Computed values

fluorinated monoclinic HfO2(-111) with a surface F density of 18.3 × 10¹⁴ cm⁻², surface Hf atom (bonded to 3 O and 4 F, and to P of the adsorbate; 2.1 Å below the adsorbate-free surface's top heavy atom) beside intact adsorbed PH3, surface coverage 0.76 nm⁻² by r2SCAN+rVV10 (remark: the surface is metastable, as it has a lower form; a bond of the surface opens) → shortest bond length Hf-O 1.96 Å, longest bond length Hf-O 2.27 Å, shortest bond length Hf-F 2.04 Å, longest bond length Hf-F 2.38 Å, bond length Hf-P (to the adsorbate) 2.94 Å